{"compound": "Se-site Re in free-standing 2H-WSe2 single layer", "method": "dielectric-dependent range-separated hybrid r²SCAN", "q at EF = E_VBM + Eg/2 [e]": 0.00, "highest thermodynamically stable charge state [e]": 1, "lowest thermodynamically stable charge state [e]": -1}
{"compound": "OH substituting for S in freestanding monolayer 2H-MoS2", "method": "r²SCAN+rVV10", "q at EF = E_VBM + Eg/2 [e]": 1}